Simulation summary

| Formula | Symmetry | System | Method | Result |
|---|---|---|---|---|
| InAl₂N₃ | Cm, No. 8 | - | PBEsol | E_f -0.98 eV atom⁻¹ |
| ordered Mg₀.₅Zn₀.₅Se | P3m1, No. 156 | arsenic substitutional on selenium (next to 1 Mg and 3 Zn), under -0.8% of biaxial strain in the (0001) plane, 1 in 18 | PBE | calculated largest gap near EF 1.743 eV; calculated HOMO-LUMO gap 0.000 eV |
| Rb₂Cs₂Se₃S₃(0 1 0) surface | Cm, No. 8 | 15.9 Å film | PBE | E_vac − E_CBM 3.38 eV |
| CoSnCl6 | R3 | - | rev-vdW-DF2 | cell parameter a 6.192 Å; lattice constant c 17.34 Å; ρ_calc 3.378 g/cm^3; average distance from each atom to its closest neighbor 2.419 Å; mean layer spacing 5.780 Å |